## Mg on In's site with added H near the interface of amorphous Al2O3 on amorphous In3GaZn2O8, 2.4 Å into the amorphous In3GaZn2O8 from interface 1
r²SCAN results
remark: one site in one model; the glass itself may hold the carrier; the same calculation in HSE06 missed its lab check
transition level above valence band of amorphous In3GaZn2O8 (+2/0): 0.04 eV

## an O vacancy with added S near the interface of amorphous HfO2 on amorphous In3GaZn2O8, 0.1 Å into the amorphous HfO2 from interface 1
HSE results
remark: one site in one model; a metastable level; includes a wider rearrangement of the stack; this method missed its lab check
transition level above valence band of amorphous In3GaZn2O8 (+3/+2): 1.23 eV